Calculations on ordered Rb₀.₅Na₀.₅MgF₃ (Pmm2) with r2SCAN yield a formation enthalpy of -3.50 eV/atom.

Calculations on BaSbS₂F (P2₁) with r²SCAN+rVV10 yield a formation enthalpy of -2.00 eV/atom.

Calculations on LiAu₂Al (Fm-3m) with r2SCAN yield a formation enthalpy of -0.55 eV/atom.

With r2SCAN, we obtain for SrAu₃Hg₂ (P6/mmm) a formation enthalpy of -0.34 eV/atom.

Calculations on thallium pyrovanadate (P-3m1) with r²SCAN+rVV10 yield a formation enthalpy of -1.88 eV/atom.

With r2SCAN, we obtain for TlNdS₂ (Fd-3m) a formation enthalpy of -1.66 eV/atom.

With r²SCAN+rVV10, we obtain for potassium hexachlorotechnetate (Fm-3m) a formation enthalpy of -1.71 eV/atom.

Calculations on ScCuP2 (P21/m) with r2SCAN yield a formation enthalpy of -0.89 eV/atom.

Calculations on AgIn₂AsSe₂ (R3m) with r²SCAN+rVV10 yield a formation enthalpy of -0.33 eV/atom.

With PBE, we obtain for Y₂Cu₂In (P4/mbm) a formation enthalpy of -0.41 eV/atom.

Calculations on RbI₃Cl₂ (P2₁/m) with r²SCAN+rVV10 yield a formation enthalpy of -0.86 eV/atom.

Calculations on Mg3CdTa2O9 (P3c1) with r2SCAN yield a formation enthalpy of -2.85 eV/atom.

Calculations on Ni₃Pb₂S₂ (R-3m) with r2SCAN yield a formation enthalpy of -0.38 eV/atom.

Calculations on KAcSnS₄ (P2₁) with r2SCAN yield a formation enthalpy of -1.50 eV/atom.

Calculations on InAlTeO6 (R3) with HSE06 yield a formation enthalpy of -1.74 eV/atom.

With r2SCAN, we obtain for Pb2ZnTeO6 (Fm-3m) a formation enthalpy of -1.29 eV/atom.